Computed values

[r²SCAN] PtCu3Au (space group No. 15): resistivity times mean free path along worst axis = 11.5 ×10⁻¹⁶ Ω m²
[r2SCAN+rVV10] Tl2CdBr2F2 (space group No. 139): mean electron effective mass = 0.40 electron masses